{"compound": "(101) face of α-cristobalite (SiO2) bearing 4.9 single silanols (≡Si–OH) per square nanometre", "system": "reaction Zn-O-H* + Ti(OMe)4 → Zn-O-Ti(OMe)3* + MeOH (next cycle's ligand exchange; following O-H* + ZnMe2 → O-ZnMe* + CH4 and then O-ZnMe* + H2O → O-Zn(OH)* + CH4; the grafted Zn is bonded to one O and one OH of the surface), 1.63 nm² cell", "method": "HSE06-D3(BJ)//r2SCAN+rVV10", "theoretical gap between the highest occupied and lowest unoccupied levels of the unreacted thin slab (surface states included) [eV]": 6.74, "vacuum-aligned highest occupied eigenvalue of the initial slab [eV]": -8.38, "lowest unoccupied energy level of the starting slab with respect to vacuum [eV]": -1.64, "theoretical thin-slab Eg at the TS including surface states [eV]": 5.06, "theoretical HOMO–LUMO gap of the thin slab after reaction (including surface states, any gaseous by-product removed) [eV]": 5.85, "post-reaction HOMO level of the slab relative to E_vac (any gaseous by-product removed) [eV]": -7.50}
{"compound": "Si0.5Ge0.5(100) with coadsorbed OH (on every dimer Si) and H (on every dimer Ge) in an alternating-side pattern along the row", "system": "etch step (*Ge)2(*GeH)Si(OH) + HBr(g) → (*Ge)(*GeH)SiBr(OH) + *GeH (HBr breaking the Si-Ge back bond), at the Si that starts bonded to O at 1.66, Ge at 2.39, Ge at 2.39 and Ge at 2.46 Å, whose 2.39 Å bond breaks, 1.22 nm² cell", "method": "HSE06-D3(BJ)//r2SCAN+rVV10", "remark": "its k-points omit Γ, so the gap may be too wide; one random arrangement of the alloy", "theoretical gap between the highest occupied and lowest unoccupied levels of the thin slab before reaction, including surface states [eV]": 1.89, "pre-reaction highest occupied energy level of the slab with respect to vacuum [eV]": -4.99, "pre-reaction lowest unoccupied energy level of the slab with respect to vacuum [eV]": -3.10, "theoretical band gap of the thin slab with adsorbed products, including surface states [eV]": 2.03}
{"compound": "clean mixed-dimer 2×4 reconstruction of GaP(001)", "system": "reaction Sb(CH3)3(g) → Sb(CH3)2* + CH3* (dissociative adsorption; Sb(CH3)2 goes to the P atom and CH3 to the Ga atom) at the two atoms of one dimer (bare Ga and bare P), 2.36 nm² cell", "method": "HSE06-D3(BJ)//r2SCAN+rVV10", "remark": "its k-points omit Γ, so the gap may be too wide", "theoretical gap between the highest occupied and lowest unoccupied levels of the unreacted thin slab (surface states included) [eV]": 1.94, "vacuum-aligned highest occupied eigenvalue of the initial slab [eV]": -5.05, "lowest unoccupied energy level of the starting slab with respect to vacuum [eV]": -3.12, "theoretical thin-slab Eg at the TS including surface states [eV]": 1.28, "theoretical thin-slab band gap including surface states with the products adsorbed [eV]": 1.92}
{"compound": "bare wurtzite ZnO(10-10)", "system": "etch step (*Cl)2(*O)2(*OH)Zn → the surface without it + ZnCl2(g) (ZnCl2 leaving; once the site has reacted with 2 HCl), 1.34 nm² cell", "method": "HSE06-D3(BJ)//r2SCAN+rVV10", "remark": "the saddle covers only part of the step; the saddle may be that of another motion", "theoretical Eg of the thin slab at the TS, surface states included [eV]": 2.53}